First-principles data

Task: estimate the GGA-PBEsol result for Al₃BN₄ (P4̄3m, cubic) (biaxially strained by +1% in the (110) plane, cell otherwise fixed).
Answer: lowest optical phonon frequency at Γ (imaginary shown as negative) 328.9 cm^-1, mean high-frequency relative permittivity 4.931 and directionally averaged long-wavelength refractive index 2.221

Q: What does HSE give for YNbO₄ (yttrium niobate) (F4̄3m, cubic)?
A: The lowest optical phonon frequency at Γ (imaginary shown as negative) is 57.24 cm^-1.

Task: estimate the GGA-PBEsol result for Zr3C2 (R3m).
Answer: lowest optical phonon frequency at Γ (imaginary shown as negative) 123.3 cm^-1, basal-plane ρe-ph at 300 K 29.77 uOhm cm, e-ph resistivity at 300 K (I ∥ c) 113.8 uOhm cm, total EPC strength λ 0.312 and average distance an electron travels between collisions at 300 K 8.624 nm

Q: What does SevenNet-l3i5 (machine-learned potential) give for CaPb₂SnTe₄ (P2/m, monoclinic)?
A: The lowest optical phonon frequency at Γ (imaginary shown as negative) is 21.82 cm^-1.

Q: What does rVV10 give for GaTe (gallium telluride) (R3̄m, rhombohedral) (+0.75% uniaxial strain parallel to [112̄0])?
A: The lowest optical phonon frequency at Γ (imaginary shown as negative) is 44.20 cm^-1.

Task: estimate the SevenNet-l3i5 (machine-learned potential) result for CoRh₂Ni (I4̄m2, tetragonal).
Answer: lowest optical phonon frequency at Γ (imaginary shown as negative) 122.1 cm^-1

Q: What does GGA-PBEsol give for NbNi (Pmma, orthorhombic)?
A: The lowest optical phonon frequency at Γ (imaginary shown as negative) is 36.12 cm^-1.

Q: What does GGA-PBEsol give for Ga₅AlP₄As₂ (P3m1, trigonal) (-2% uniaxial strain parallel to [112̄0])?
A: The lowest optical phonon frequency at Γ (imaginary shown as negative) is 40.49 cm^-1.